First-principles data

InVCl₃ [No. 148]; r2SCAN+U+rVV10; calculated min. direct gap 2.17 eV
Mn₆Ir₂N [No. 139]; r²SCAN; mass per unit volume 10.47 g/cm³; energy relative to competing phases 53 meV per atom; cohesive energy of the solid 4.66 eV atom⁻¹; DOS(EF) 0.57 per eV per atom
Lu₃SeSF₅ [No. 160]; r2SCAN+rVV10; formation energy per atom -3.65 eV atom⁻¹
HgZrTe₂ [No. 194]; r²SCAN; formation energy per atom -0.77 eV atom⁻¹
Be₂GeSiN₄ [No. 121]; r2SCANh; formation energy per atom -1.09 eV atom⁻¹
PdPtB [Fdd2]; r²SCAN; mean atomic volume 12.7 Å³ per atom
cobalt(II) sulfide [No. 225]; r²SCAN; mass per unit volume 4.65 g/cm³; energy relative to competing phases 96 meV per atom; cohesive energy of the solid 4.22 eV atom⁻¹; DOS(EF) 0.53 per eV per atom [measured: CoS (P63/mmc): density = 5.95 g/cm³, cohesive energy = 4.1 eV per atom]
As₄TeSe₂ [No. 8]; r2SCAN+rVV10; formation energy per atom -0.02 eV atom⁻¹